Within PET-OMAD-S (machine-learned potential), V₂Nb₂CN₃ in P4mm, tetragonal (remark: without LO-TO splitting) is found to have a highest zone-center phonon of 668 cm⁻¹. Ag₂HgSiS₄ in I4̄2m, tetragonal was studied in DFT-PBEsol, where its hole mass (harmonic mean over directions) equals 0.850 m_e, its shear modulus (Hill average) equals 18.02 GPa, its Young's modulus (Hill average) equals 49.69 GPa, its elastic constant C11 equals 83.23 GPa and its elastic constant C12 equals 60.53 GPa. ScAgTe₂ in P3̄m1, trigonal was studied in DFT-PBEsol, where its calculated band gap equals 0.00 eV. ordered Cs₃Au₂Br₀.₅Cl₀.₅ in I4/mmm, tetragonal was studied in BEEF-vdW, where its formation energy equals -1.01 eV per atom. Within DFT-HSE06, Pb3SnO6 in R-3 (at 3 GPa) is found to have a lowest optical phonon at the zone centre (negative if imaginary) of 57.48 cm⁻¹. SnMoSe₄ in Cm, monoclinic was studied in DFT (LDA) (remark: without LO-TO splitting), where its highest zone-center phonon equals 273 cm⁻¹. Zr₂RuGe in P2₁/m, monoclinic (on the lattice of Zr2CoGe) was studied in DFT-r2SCAN, where its mean distance to the nearest neighbour equals 2.600 Å and its mean distance from the Ru site to its 9 nearest neighbours equals 2.720 Å. η-Hf3N2 in R-3m was studied in revTPSS, where its density of states within about 0.2 eV of the Fermi level equals 0.305 states/eV per atom. Al₂SiS in I4̄2d, tetragonal was studied in DFT-PBEsol, where its long-wavelength refractive index (mean over directions) equals 3.211. Ta₃W₂Rh in P4/mmm, tetragonal was studied in HISS, where its calculated band gap equals 0.00 eV. Within GFN1-xTB (tight binding), InGa₂BN₄ in R3m, rhombohedral is found to have a volume of 11.9 Å³ per atom. Sc₃MnIn₂ in P4/mmm, tetragonal was studied in DFT-PBEsol, where its bulk modulus equals 85 GPa. Within MACE-MPA-0 (machine-learned potential), ZrMoNbN₃ in P3m1, trigonal is found to have a formation energy of -0.93 eV per atom. Rb₂NaInF₆ in I4/m, tetragonal was studied in PET-MAD-S 1.6 (machine-learned potential) (remark: doubtful), where its shear modulus (Hill average) equals 23.68 GPa, its Young's modulus (Hill average) equals 60.18 GPa, its elastic constant C11 equals 74.15 GPa, its elastic constant C12 equals 33.33 GPa, its elastic constant C13 equals 23.86 GPa and its elastic constant C33 equals 83.28 GPa. Within DFT-PBEsol, Ti₂MoCu in Fm3̄m, cubic is found to have a lowest optical phonon at the zone centre (negative if imaginary) of 185.2 cm⁻¹, an electron-phonon coupling constant λ of 0.335 and an electrons' mean free path at 300 K of 5.522 nm. Within r2SCAN+SOC, ordered LaGe₀.₅Si₀.₅ in Pmc2₁, orthorhombic is found to have a density of states within about 0.2 eV of the Fermi level of 0.797 states/eV per atom. Within DFT-r2SCAN, ZnO2 in Pa-3 (+1% biaxial strain in the (110) plane, other dimensions held) is found to have a mean distance to the nearest neighbour of 1.693 Å, a shortest distance from O to its first shell of neighbours of 1.485 Å and a longest distance from O to its first shell of neighbours of 1.485 Å. Within DFT-HSE06, In4AlAs2Sb3 in Cm is found to have a hole mass (harmonic mean over directions) of 0.081 m_e. AlHI in Immm, orthorhombic (on the lattice of InHI) was studied in DFT-PBEsol (remark: without LO-TO splitting), where its highest zone-center phonon equals 4096 cm⁻¹. Within TM, NaAuS₂ in C2/m, monoclinic is found to have a formation energy of -0.51 eV per atom. Mg3MoP4 in Pmn21 was studied in DFT-HSE06, where its calculated band gap equals 1.23 eV. Sc₂Te in I4/mmm, tetragonal (+3% biaxial strain in the (001) plane, other dimensions held) was studied in DFT-r2SCAN, where its mean distance to the nearest neighbour equals 2.978 Å, its shortest distance from Sc to its first shell of neighbours equals 2.970 Å and its longest distance from Sc to its first shell of neighbours equals 3.067 Å. Within AM05, Au2CuSbSe4 in I-42m (at 0.5 GPa) is found to have a density of states within about 0.2 eV of the Fermi level of 0.471 states/eV per atom. TlPbI₃ in R3̄, rhombohedral was studied in PET-OMat-S (machine-learned potential), where its lowest optical phonon at the zone centre (negative if imaginary) equals 20.92 cm⁻¹. Within DFT-HSE06, GaB₂P₂Sb in P3m1, trigonal (at 10 GPa) is found to have a calculated band gap of 0.61 eV. Within HISS, SrMgZnGa₂ in I4̄m2, tetragonal (+0.75% biaxial strain in the (110) plane) is found to have a density of states within about 0.2 eV of the Fermi level of 0.387 states/eV per atom, an energy relative to the unstrained cell of 0.928 meV/atom and a mean in-plane stress, positive in tension of 0.742 GPa. Cs₂HgGeSe₄ in I4̄2m, tetragonal (-3.6% uniaxial strain along [110]) was studied in PET-OMAD-S (machine-learned potential), where its volume equals 31.0 Å³ per atom. Within DFT-PBEsol, AgIn₂AlF₆ in Fm3̄m, cubic is found to have an electron effective mass of 0.51 electron masses. PbGe₄C in P3m1, trigonal was studied in SCAN, where its density of states within about 0.2 eV of the Fermi level equals 0.288 states/eV per atom. Ti4SiGe3Te4 in I-42m was studied in vdW-DF3-opt2 (remark: doubtful: it relaxed to a cell whose proportions differ from the given one's by over 8%), where its formation energy equals -0.61 eV per atom. Ni₃In₂Sn in R32, rhombohedral was studied in r2SCAN+rVV10, where its volume equals 17.0 Å³ per atom. Within rVV10, Ta3PtN in Pm-3m is found to have a density of states within about 0.2 eV of the Fermi level of 0.750 states/eV per atom.